crystal & symmetry & case & theory & remark & result \\
\hline
hydrogenated amorphous SiCN with 39 atomic percent hydrogen (simulated as Si$_{36}$N$_{22}$C$_{28}$H$_{54}$) & - & one HCl molecule, guest in the most stable position of one cell, its centre 2.7 Å from the nearest atom of the empty glass, nearest guest–host pair H–N at 1.66 Å & r2SCAN on r2SCAN+rVV10 geometries & not checked against measurements; the glass is a bond-switching model; for the intact gas, which may also react with the glass & insertion energy (from the gas phase, negative when bound) -0.35 eV \\
interstitial Co in amorphous HfSiO$_4$ & - & q = +3, E$_F$ = E$_g$/2 above the VBM, average of the lowest-energy sites of all cells & r2SCAN+rVV10 on r2SCAN geometries & not checked against measurements; a learned potential made the glass & dissolution energy relative to bulk Co 2.97 eV; solution energy (atomic Co reference) -1.92 eV \\
CoSi (cobalt monosilicide) & #198 & $\mathrm{C_{i}}$, most stable site, C taken from diamond & PBEsol on rescaled r2SCAN geometries & not checked against measurements & solution energy E$_{sol}$ excluding zero-point energy 4.19 eV \\
Mo$_2$C (dimolybdenum carbide) & #60 & $\mathrm{Ru_{C}}$ & optB86b-vdW on r2SCAN geometries & not checked against measurements & Ru impurity formation energy, referenced to bulk Ru and diamond 5.14 eV \\
borophosphosilicate glass with three B and two P to 14 Si (modelled as Si28B6P4O75) & - & one Kr atom, at one cell's lowest site, centred 2.98 Å from the nearest atom of the undisturbed glass, closest contact Kr to O 3.12 Å & rev-vdW-DF2 on r2SCAN+rVV10 geometries & not checked against measurements; the glass is a bond-switching model & insertion energy (from the gas phase, negative when bound) -0.16 eV \\
Nb2N & P-31m & interstitial Cu & PBEsol on r2SCAN geometries & not checked against measurements & dissolution energy of Cu, referenced to bulk Cu 4.10 eV \\
atomic Mo incorporated interstitially in a-C:H ([H] = 36 at.%) & - & q = +2, E$_F$ = E$_g$/2 above the VBM, average of the lowest-energy sites of all cells & r2SCAN & not checked against measurements; the glass is a bond-switching model; charge or spin leaves the guest in some cells & dissolution energy relative to bulk Mo 5.51 eV; solution energy (atomic Mo reference) -0.11 eV \\
WSi$_2$ (tungsten disilicide) & #139 & $\mathrm{Mg_{Si}}$ & optB86b-vdW on r2SCAN geometries & not checked against measurements; may not be converged with the cell's size & defect formation energy of dissolved Mg, chemical potentials fixed by bulk Mg and bulk Si 1.09 eV \\